DFT results

formula & space group & functional & incompressibility [GPa] \\
\hline
LaNiRhP2 & P4/nmm & r²SCAN & 146 \\
Fe2CoIr9 & P4/mmm & r²SCAN & 310 \\
ZnSr$_{2}$Ge$_{2}$O$_{7}$ & P$\bar{4}$2$_{1}$m & r²SCAN & 86 \\
Pd$_{7}$Hf & Fm$\bar{3}$m & r²SCAN & 187 \\
La2Ni2Te & P-6m2 & r2SCAN+rVV10 & 74 \\
La4RhAg2In & R-3m & r²SCAN & 60 \\
Sn$_{2}$PdSc$_{2}$ & C2/m & r²SCAN & 89 \\
PtVTi$_{2}$ & P4$_{2}$/mmc & r²SCAN & 163 \\
InNb$_{5}$ & Cmmm & r²SCAN & 163 \\
PdNiMg$_{2}$ & P4/mmm & r²SCAN & 100 \\
Y4RhSe2S & P2/m & r²SCAN & 75 \\
BiScBa & I4/mmm & r2SCAN+rVV10 & 38 \\
Rh$_{3}$NbTi$_{2}$ & P4/mmm & r²SCAN & 215 \\
Sn$_{3}$TeSe$_{6}$ & P2$_{1}$/m & r2SCAN+rVV10 & 28 \\
AlRu$_{3}$Ti$_{2}$ & P4/mmm & r²SCAN & 228 \\
Y5TeSe4 & C2/m & r2SCAN+rVV10 & 82 \\